DFT results

According to r2SCAN+rVV10, a neutral Bi vacancy in MgCo2BiO6 (R3) (40-atom cell) has a density of states within about 0.4 eV of the Fermi level of 0.257 states/eV per atom, a spin polarisation near the Fermi level of -39.00 %, a net spin moment of the cell of 1.518 μB and a largest spin moment on one atom of 0.210 μB.
According to TM, a Nb-on-Mo substitution (Nb_Mo) in ordered VW0.5Mo0.5Te4 (P3m1) (1 in 4) (remark: doubtful: the moment doesn't fit the electron count, so bands are partly filled on this k-mesh) has a net spin moment of the cell of 7.248 μB and a largest spin moment on one atom of 0.987 μB.